DFT results

We ran HSE on C10H11Cl2NO2 [Pc] and found that its calculated lowest direct bandgap is 3.37 eV and its calculated E_gap with SO coupling is 3.37 eV.
We ran HSE on C27H34N6RuSi3 [R3] and found that its calculated lowest direct bandgap is 3.76 eV and its calculated E_gap with SO coupling is 3.70 eV.
When Fr2PoS2 [Cmc21] is calculated with r2SCAN+rVV10, the calculated lowest direct bandgap is 1.30 eV, the calculated E_gap with SO coupling is 1.08 eV and the calculated smallest direct gap including spin–orbit coupling (SOC) is 1.14 eV.
When K6AlP3 [P21/m] is calculated with r2SCAN+rVV10, the calculated lowest direct bandgap is 1.10 eV.
We ran GW (G0W0 from r2SCAN) on NbS4 [C2/c] and found that its calculated lowest direct bandgap is 1.94 eV, its quasiparticle renormalization factor Z at the VBM is 0.74, its Z(CBM) is 0.76, its calculated E_gap with SO coupling is 1.86 eV and its calculated smallest direct gap including spin–orbit coupling (SOC) is 1.93 eV.
When RbMgBr3 [P63/mmc] is calculated with HSE, the calculated lowest direct bandgap is 5.23 eV and the calculated E_gap with SO coupling is 5.20 eV.
We ran HSE on Sm2US5 [Pnma] (remark: 4f levels left out) and found that its calculated lowest direct bandgap is 1.54 eV.
When Cs4NpO5 [I4/m] is calculated with HSE, the calculated lowest direct bandgap is 3.73 eV.